Simulation summary

Cd3Zn3S2Se4 (Cm) / PBEsol+U / mean electron effective mass 0.10 electron masses
orthorhombic AgYTe₂ (Pmm2) / MS0 / mean electron effective mass 0.76 electron masses
monoclinic Rb₂CsBr₃F₆ (C2/m) / mBEEF / mean electron effective mass 1.10 electron masses
hexagonal NaCsTe (P6̄m2) / DFT (r2SCAN) / mean electron effective mass 0.27 electron masses
triclinic ordered GaI₀.₅Cl₀.₅Br₂ (P1) / r²SCAN+D3(BJ) / mean electron effective mass 0.95 electron masses
TlPN2 (Fd-3m) / DFT (r2SCAN) / mean electron effective mass 0.25 electron masses
monoclinic ordered CsPbBr₁.₅Cl₁.₅ (Cm) / SOGGA / mean electron effective mass 0.63 electron masses
orthorhombic ordered Sc₀.₄Al₀.₆N (Imm2) / vdW-DF-cx (remark: doubtful) / mean electron effective mass 0.82 electron masses